DFT results

O_i near the a-ZrO₂/a-Al₂O₃ interface, in amorphous Al₂O₃, 0.9 Å away from interface 1, relaxed coordination 2 × Al + 1 × Zr in charge state +2 and 3 × Al in charge state -2 by r2SCAN (remark: one site in one model; shallow levels aren't counted; the defect moves or rebonds away from this site; its depth differs with its charge) -> stable charge with the Fermi level at the VBM of amorphous ZrO2 2 e, stable charge with the Fermi level at the CBM of amorphous ZrO2 -2 e